Computed values

1. Y5LaO9 [Cm, monoclinic], (001)-plane biaxial strain: +1.6%: DFT (PBE) conduction-band effective mass 1.13 m_0
2. ordered WS1.5Se0.5 [P3m1, trigonal], [11-20] axis strained uniaxially by +3%: GLLB-SC conduction-band effective mass 0.43 m_0
3. ordered Ge0.1Si0.9 [Imm2, orthorhombic]: DFT (PBEsol) (remark: doubtful) conduction-band effective mass 0.25 m_0
4. AlGa4BN6 [P3m1, trigonal]: r2SCAN meta-GGA conduction-band effective mass 0.27 m_0
5. ordered CaHf0.5Zr0.5O3 [P4/mmm, tetragonal]: mBJ conduction-band effective mass 0.65 m_0
6. Zn3S2Se [I-4m2, tetragonal], (001)-plane biaxial strain: -1%: DFT (PBEsol) conduction-band effective mass 0.14 m_0
7. In2BAlN4 [I-4, tetragonal]: LAK conduction-band effective mass 0.24 m_0
8. Be2RbBO3F2 [R32, rhombohedral], (0001)-plane biaxial strain: -3.6%: DFT (PBEsol) conduction-band effective mass 0.54 m_0
9. ordered In0.4Ga0.6N [R3m, rhombohedral]: DFT-LDA conduction-band effective mass 0.08 m_0
10. NaCl-type CsF, under an applied pressure of 4 GPa: r²SCAN+rVV10 conduction-band effective mass 0.54 m_0
11. B-Nb2O5 [C2/c, monoclinic], [010] axis strained uniaxially by +0.8%: DFT (PBEsol) conduction-band effective mass 1.21 m_0; vs expt.: Nb2O5 (α): electron mass 4 m_e (oxygen-deficient, n-type, Seebeck effect)
12. CuC5N3H4S [P2_1, monoclinic], under an applied pressure of 4 GPa: PBE+D3 (remark: doubtful) conduction-band effective mass 2.79 m_0
13. SnCdO2 [P4mm], on the lattice of SnMgO2: PBE+D3(BJ) conduction-band effective mass 0.33 m_0
14. defect chalcopyrite Ga2ZnSe4, (001)-plane biaxial strain: +1%: DFT (PBE) conduction-band effective mass 0.14 m_0
15. ordered SrHf0.5Ti0.5O3 [P4/mmm, tetragonal], [100] axis strained uniaxially by -1%: PBE+U conduction-band effective mass 0.65 m_0
16. GaBN2 [P3m1, trigonal]: DFT (PBEsol) conduction-band effective mass 0.38 m_0
17. AlCoO3 [R-3, rhombohedral], under an applied pressure of 3 GPa: MS2 conduction-band effective mass 1.89 m_0
18. Li2SbNbO6 [R-3, rhombohedral], [11-20] axis strained uniaxially by +1%: r2SCAN meta-GGA (remark: doubtful) conduction-band effective mass 0.72 m_0
19. PAsO4 [Pnma, orthorhombic], (001)-plane biaxial strain: -1.6%: rev-vdW-DF2 conduction-band effective mass 1.15 m_0
20. ordered Mg0.75Zn0.25S [C2/m, monoclinic], (010)-plane biaxial strain: -1.2%: DFT (PBEsol) conduction-band effective mass 0.33 m_0
21. PbTiSr2O6 [Amm2, orthorhombic]: LDA+U (remark: doubtful) conduction-band effective mass 0.85 m_0
22. Ga2InYO6 [Cm, monoclinic]: DFT (PBEsol) conduction-band effective mass 0.25 m_0
23. PbCdSSe [Cm, monoclinic]: DFT (PBE) conduction-band effective mass 0.54 m_0
24. Hf2ZrTiO8 [Pm], +3% biaxial strain in the (010) plane: DFT (PBEsol) (remark: doubtful) conduction-band effective mass 4.09 m_0
25. ordered Zr0.5Ti0.5CoP [P-4m2, tetragonal]: r2SCAN meta-GGA (remark: doubtful) conduction-band effective mass 1.79 m_0
26. ordered Hf0.25Ti0.75O2 [Immm, orthorhombic], (001)-plane biaxial strain: +1.2%: DFT (PBE) (remark: doubtful) conduction-band effective mass 1.09 m_0
27. K2TeBr6 [Fm-3m, cubic], under an applied pressure of 2 GPa: GLLB-SC conduction-band effective mass 0.36 m_0
28. AlB3N4 [P-4m2, tetragonal], +3% biaxial (110) strain at constant perpendicular cell length: GFN1-xTB (tight binding) (remark: doubtful) conduction-band effective mass 1.93 m_0
29. Sn3S5Se [P3m1]: r²SCAN+D3(BJ)-ATM+SOC conduction-band effective mass 0.38 m_0
30. ordered Cd0.5Zn0.5Sc2O4 [F-43m, cubic], under an applied pressure of 20 GPa: WC conduction-band effective mass 0.43 m_0
31. Sn2F3I [Cmcm, orthorhombic], [100] axis strained uniaxially by -0.5%: DFT-LDA (remark: doubtful) conduction-band effective mass 0.57 m_0
32. PbCdTe2 [R3m, rhombohedral]: DFT (PBE) conduction-band effective mass 0.43 m_0